Calculated properties

GGA-PBEsol run on Ag4Hf2S4TeSe [Cm] finished: mixing enthalpy with respect to C2/m Ag₂HfS₂Se and C2/m Ag₂HfS₂Te = 8.562 meV atom⁻¹